First-principles data

At the a hydrogen-like model (on r2SCAN's band mass) level, the sulfur vacancy in InS (space group No. 139) (remark: a hydrogen-like estimate) shows a distance of the S vacancy's deepest level from a band edge, by DD-RSH-CAM of 0.00 eV and a defect's donor level by DD-RSH-CAM, below the conduction-band bottom of 0.00 eV.